Simulation summary

| Crystal | Case | Theory | Remark | Result |
|---|---|---|---|---|
| hydroxylated monoclinic ZrO2(001) surface (7.5 bridging OH/nm²) | Al atom (in AlCl2; bonded to 2 Cl, and to 3 O of the surface) of the adsorbed product of the step O-H* + AlCl3 → O-AlCl2* + HCl, coverage = 0.93/nm2 | PBEsol ΔSCF on r2SCAN+rVV10 geometries | not checked against measurements; the product may have lower forms | ΔBE(Al 2p3/2) vs. gas-phase AlCl3 (reference Al bonded to 3 Cl) -3.49 eV |
| bare RuAl(110) | surface Al atom (bonded to 6 Ru and 3 Al, and to Co of the adsorbate; level with the adsorbate-free surface's top heavy atom; one of 2 alike) beside intact adsorbed CoCp2, coverage 1.00 per nm² | PBEsol ΔSCF on r2SCAN+rVV10 geometries | its lab check passed, but had no case like this; partly dissociated, with a bond stretched by over 18%; may be in another magnetic state; at best metastable, as a reacted form is lower | Al 2p3/2 relative binding energy (substrate line set to zero) 0.06 eV |
| bare Al(111) | Al atom (in C4H10AlO; bonded to O and C, and to 2 Al of the surface) of the adsorbed product of the step AlMe2(OiPr) → AlMe(OiPr)* + Me*, coverage 0.91 per nm² | RPBE ΔSCF on r2SCAN+rVV10 geometries | not checked against measurements; the product may have lower forms | core-level Al 2p3/2 binding-energy shift (relative to Al bonded to O and 2 C in gaseous AlMe2(OiPr), after adding the adsorbate-free surface's work function) -2.38 eV |
| bare a-Al2O3 | surface Al atom (bonded to 3 O, and to F of the adsorbate; 0.2 Å below the adsorbate-free surface's top heavy atom) beside reacted WF6 (split into F5W (on Al and O) and F (on Al)), coverage = 0.90/nm2 | HSE06 ΔSCF on r2SCAN+rVV10 geometries | its lab check passed, but had no case like this; one small patch, and a learned potential made the glass; other products may be lower | Al 2p3/2 relative binding energy (substrate line set to zero) 0.55 eV |
| AlN (0001) face with adsorbed fluorine (F/top-layer Al atomic ratio = 0.75) | surface Al atom (bonded to F and 3 N; 1.7 Å below the adsorbate-free surface's top heavy atom) beside intact adsorbed GaMe3, coverage = 1.00/nm2 | PBEsol ΔSCF on r2SCAN+rVV10 geometries | its lab check passed, but had no case like this; the slab has an unscreened polarization field; the slab's own field lowers the top's lines by roughly 0.55 eV against the substrate's; at best metastable, as a reacted form is lower; a bond of the surface opens | Al 2p3/2 relative binding energy (substrate line set to zero) -0.44 eV |
| Co(0001) (clean surface) | Al atom (bonded to 2 C, and to 3 Co of the surface) of intact adsorbed AlEt3, coverage = 1.19/nm2 | r2SCAN ΔSCF on r2SCAN+rVV10 geometries | not checked against measurements; partly dissociated, with a bond stretched by over 18%; at best metastable, as a reacted form is lower | core-level Al 2p3/2 binding-energy shift (relative to Al bonded to 3 C in gaseous AlEt3, after adding the adsorbate-free surface's work function) -1.50 eV; initial-state part of the Al 2p3/2 shift (relative to Al bonded to 3 C in gaseous AlEt3, after adding the adsorbate-free surface's work function) 1.31 eV; final-state (screening) part of the Al 2p3/2 shift (relative to Al bonded to 3 C in gaseous AlEt3, after adding the adsorbate-free surface's work function) -2.81 eV |
| OH-terminated amorphous HfO2 (6.7 OH nm⁻²) | Al atom (bonded to H and 2 C, and to O of the surface) of intact adsorbed AlHMe2, coverage = 0.84/nm2 | PBEsol ΔSCF on r2SCAN+rVV10 geometries | not checked against measurements; one small patch, and a learned potential made the glass | core-level Al 2p3/2 binding-energy shift (relative to Al bonded to H and 2 C in gaseous AlHMe2) -2.85 eV |
| clean β-Ga2O3(010) surface | Al atom (in C2H6Al; bonded to 2 C, and to 2 O of the surface) of reacted AlMe3 (split into C2H6Al (on Ga and O) and CH3 (on Ga)), coverage = 0.73/nm2 | HSE06 ΔSCF on r2SCAN+rVV10 geometries | not checked against measurements; the surface is metastable, as it has a lower form; other products may be lower | Al 2p3/2 core-level shift vs. Al bonded to 3 C in gas-phase Al(CH3)3 0.78 eV |
| amorphous InGaZnO4 with 6.9 OH per nm² | Al atom (in C2H6AlO; bonded to O and C, and to 2 O of the surface) of the adsorbed product of the step O-AlEt2* + H2O → O-AlEt(OH)* + C2H6 (earlier: AlEt3 monomer binds at O-H and loses Et as C2H6), coverage 0.86 per nm² | r2SCAN ΔSCF on r2SCAN+rVV10 geometries | not checked against measurements; one small patch, and a learned potential made the glass; the surface is metastable, as it has a lower form; the product may have lower forms | ΔEB(Al 2p3/2) vs. gas-phase Al(C2H5)3 (Al bonded to 3 C) -1.09 eV; initial-state part of the Al 2p3/2 shift (relative to Al bonded to 3 C in gaseous AlEt3) -0.36 eV; final-state (screening) part of the Al 2p3/2 shift (relative to Al bonded to 3 C in gaseous AlEt3) -0.73 eV |
| hydroxyl-terminated wurtzite ZnO(0001) with bridging OH at a surface density of 5.6 nm⁻² | Al atom (in C4H10Al; bonded to 2 C, and to 2 O of the surface) of reacted AlEt3 (split into C4H10Al (on O) and C2H5 (on Zn)), coverage = 0.92/nm2 | r2SCAN ΔSCF on r2SCAN+rVV10 geometries | not checked against measurements; the slab has an unscreened polarization field; other products may be lower | ΔEB(Al 2p3/2) vs. gas-phase Al(C2H5)3 (Al bonded to 3 C) -2.51 eV; initial-state part of the Al 2p3/2 shift (relative to Al bonded to 3 C in gaseous AlEt3) -1.37 eV; final-state (screening) part of the Al 2p3/2 shift (relative to Al bonded to 3 C in gaseous AlEt3) -1.14 eV |
| clean GaN(10-10) surface | Al atom (bonded to 3 C, and to N of the surface) of intact adsorbed AlEt3, coverage = 1.01/nm2 | r2SCAN ΔSCF on r2SCAN+rVV10 geometries | not checked against measurements; at best metastable, as a reacted form is lower | ΔEB(Al 2p3/2) vs. gas-phase Al(C2H5)3 (Al bonded to 3 C) -0.89 eV; initial-state part of the Al 2p3/2 shift (relative to Al bonded to 3 C in gaseous AlEt3) 0.71 eV; final-state (screening) part of the Al 2p3/2 shift (relative to Al bonded to 3 C in gaseous AlEt3) -1.60 eV |
| Pt(111) (clean surface) | Al atom (in C2H5Al; bonded to C, and to 3 Pt of the surface) of reacted AlEt3 (split into C2H5Al (on Pt) and 2 × C2H5 (on Pt)), coverage = 0.94/nm2 | PBEsol ΔSCF on r2SCAN+rVV10 geometries | not checked against measurements; other products may be lower | core-level Al 2p3/2 binding-energy shift (relative to Al bonded to 3 C in gaseous AlEt3, after adding the adsorbate-free surface's work function) -0.70 eV |